Computed values

- 3C-silicon carbide in F-43m, S_C, net charge +1, 1 unpaired e⁻, 1E20 defects/cc, free-carrier scattering omitted: HSE06 (partly with r2SCAN force constants) + T-matrix and Boltzmann transport (remark: the same calculation in r2SCAN missed its lab check on dopants that give free carriers; the defect's scattering is probably a little low; leaves out scattering by the defect's spin or reorientation; may not be converged in the phonon mesh) phonon thermal conductivity at room temperature with mean free paths limited to 20 nm by boundary scattering 31.3 W/(m·K), phonon thermal conductivity at room temperature with mean free paths limited to 100 nm by boundary scattering 73.0 W/(m·K), phonon thermal conductivity at room temperature with mean free paths limited to 1000 nm by boundary scattering 148 W/(m·K)